1. PbSnS2 (P21/c): r2SCAN+rVV10 formation energy -0.66 eV/atom
2. monoclinic FFrO2Se (P2_1/m): DFT-PBEsol formation energy -1.56 eV/atom